First-principles data

Ti5Si3 (P63/mcm, hexagonal), aluminum diffusion by exchange with a vacancy, substituting for Ti, as a complex with a vacant Ti site by r2SCAN -> magnetic moment of Al (in the lowest state) 0.01 μB, relaxation volume (in the lowest state) -7.8 Å³, shortest Al-Si distance (in the lowest state) 2.55 Å, shortest Al-Ti distance (in the lowest state) 2.74 Å